Rb3B2V3O12 in P31m was studied in r2SCAN meta-GGA, where its largest on-site spin moment equals 0.000 μ_B.
Within DFT (PBE), the chromium titanium niobium nitride CrTiNbN3 in P-3m1 (P-3m1 order with 0% unlike pairs) (remark: doubtful: it includes the strain energy of another functional's geometry) is found to have a configurational energy (P3m1 ordering taken as zero) of 16.98 meV atom⁻¹.
lanthanum scandate (LaScO3) in P3m1 was studied in DFT (PBE) (remark: without LO-TO splitting), where its highest phonon wavenumber at q = 0 (without LO–TO splitting) equals 566 cm⁻¹.
MoVS3Se in P3m1 was studied in optB88-vdW, where its DOS near E_F (about ±0.2 eV) equals 0.262 states/eV per atom, its spin polarization around the Fermi energy equals -29.94 % and its largest on-site spin moment equals 0.751 μ_B.
the hafnium titanium tungsten nitride HfTiWN3 in P3m1 was studied in r2SCAN meta-GGA (remark: doubtful: it includes the strain energy of another functional's geometry), where its E_form equals -1.26 eV/atom.
Within r2SCAN meta-GGA, InGaO3 in C2/m is found to have an E_form of -1.89 eV/atom.
Hf4CN3 in Cmmm (+2% biaxial strain in the (100) plane) was studied in r2SCAN meta-GGA, where its mean atomic volume equals 12.1 Å3/atom.
the Ba-Cr-Bi compound Ba3Cr8Bi4 in P63mc was studied in DFT (PBE), where its cell length a equals 10.25 Å and its c-axis lattice parameter equals 8.149 Å.
Within MACE-MPA-0 (machine-learned potential), the Ni-Cu-Al compound NiCuAl2 in P4/mmm is found to have an elastic stiffness coefficient c44 of 92.75 GPa.
Within PET-MAD-S 1.6 (machine-learned potential), Zr2CN in P4/mmm (+2.25% uniaxial strain along [100]) is found to have a mean atomic volume of 12.8 Å3/atom.
the W-Mo-Ru-Ir compound WMoRu5Ir in Amm2 was studied in MS2, where its DOS near E_F (about ±0.2 eV) equals 0.783 states/eV per atom.
Within DFT (PBE), BaCoSO in Cmcm (spins alternating (001) planes) (remark: doubtful: it includes the strain energy of another functional's geometry) is found to have an energy relative to the ferromagnetically initialized state of -52.73 meV per Co atom.
Within DFT (PBEsol), the rubidium tungsten bromide Rb2WBr6 in Fm-3m is found to have a Voigt-Reuss-Hill Poisson ratio ν_VRH of 0.279, an isotropic aggregate V_P of 2.273 km/s, a polycrystalline transverse sound velocity of 1.258 km/s and a θ_D from elastic constants of 132.4 K.
Within SevenNet-0 (machine-learned potential), ordered Na0.5Li0.5NbO3 in R3 is found to have a mean atomic volume of 12.0 Å3/atom.
SrCu2O2 in I41/amd (+2% biaxial strain in the (110) plane) was studied in DFT (PBEsol), where its theoretical band gap equals 1.60 eV. As measured, unstrained SrCu2O2 (tetragonal, I41/amd) has an optical gap of 3.3 eV (direct, approximate).
Within HSE06 hybrid DFT, a two-dimensional crystal of manganese(II) iodide (MnI2) is found to have an ionisation energy of 6.34 eV.
Within DFT (PBEsol), ordered Cd0.8Zn0.2O in I4/mmm (remark: doubtful: it includes the strain energy of another functional's geometry) is found to have an E_form of -1.09 eV/atom.
the tantalum tungsten carbide Ta5W2C7 in R-3m (+2% uniaxial strain along [1-100]) was studied in r2SCAN meta-GGA, where its DOS near E_F (about ±0.4 eV) equals 0.346 states/eV per atom, its ΔE vs. the undeformed cell equals 5.966 meV atom⁻¹ and its axial stress under uniaxial loading (tensile positive) equals 8.776 GPa.
Within HSE06@PBE, ordered KTa0.5Nb0.5O3 in Fm-3m is found to have a theoretical smallest valence-to-conduction band gap at the same k-point of 3.678 eV.
Within mBJ, ordered Ca0.5Sr0.5HfO3 in P4/mmm (at 5 GPa) is found to have a theoretical band gap of 5.21 eV.
the tungsten molybdenum nitride WMoN in R3m (at 6 GPa) was studied in SevenNet-l3i5 (machine-learned potential), where its mean atomic volume equals 12.0 Å3/atom.
ordered Ca0.5Sr0.5FI in R-3m was studied in PET-MAD-S 1.6+D3(BJ) (machine-learned potential), where its Voigt–Reuss–Hill shear modulus equals 9.93 GPa, its VRH Young's modulus equals 26.05 GPa, its elastic stiffness coefficient c11 equals 66.55 GPa, its elastic stiffness coefficient c12 equals 18.06 GPa, its elastic stiffness coefficient c13 equals 9.55 GPa and its elastic stiffness coefficient c33 equals 25.21 GPa.
Within PBE+D3(BJ), the titanium tin sulfide TiSnS4 in P3m1 (+2% biaxial strain in the (0001) plane, other dimensions held) is found to have a ΔE vs. the undeformed cell of 7.829 meV atom⁻¹ and an average in-plane stress (σ_xx + σ_yy)/2 (tensile > 0) of 3.080 GPa.
Within RPBE, C14 ZrMn2 is found to have a DOS near E_F (about ±0.4 eV) of 1.173 states/eV per atom, a spin polarization around the Fermi energy of 20.27 % and a largest on-site spin moment of 1.812 μ_B.